Simulation summary

compound	symmetry	functional	result	lab value
tetragonal PaF5 (protactinium(V) fluoride)	P4/n	r2SCAN+rVV10	theoretical density 7.39 g/cm³; atomization energy per atom 5.89 eV/atom	PaF5 (tetragonal, I-42d): density = 6.28 g/cm³
tetragonal Bi2InNaK2	P-4m2	r2SCAN+rVV10	formation energy per atom -0.51 eV/atom	-
K2NaOsO6	Fmm2	r²SCAN	cell volume per atom 14.5 Å3/atom	-
monoclinic Be2Pt3Zr4Si3	Pm	r²SCAN	formation energy per atom -0.99 eV/atom	-
rhombohedral Li4BrCl3	R-3	GGA-PBE	magnetic moment per atom 0.00 Bohr magnetons per atom	-
trigonal BeBaAsH	P3m1	GGA-PBE	formation energy per atom -0.69 eV/atom	-
orthorhombic perovskite calcium ruthenium trioxide	-	r²SCAN	maximum local magnetic moment 1.14 μ_B; μ_0M_s 0.41 T; Fermi-level spin polarization magnitude 100 %; E(lowest non-FM order) − E(FM) 16.1 meV per magnetic atom	-
KTcO(AsO4)	C2/c	r²SCAN	theoretical VBM–CBM gap 1.06 eV	-
monoclinic Ag2TlKSe2	P2_1/m	r2SCAN+rVV10	formation energy per atom -0.55 eV/atom	-
SrNi4Si4	P42/nmc	r²SCAN	cell volume per atom 14.1 Å3/atom	-
hexagonal W2Ta2HfC5	P6_3/mmc	r²SCAN	formation energy per atom -0.44 eV/atom	-
monoclinic MoWCl6	C2	r2SCAN+U	theoretical density 3.95 g/cm³; decomposition energy ΔEd (compound minus competing phases) 0 meV per atom	-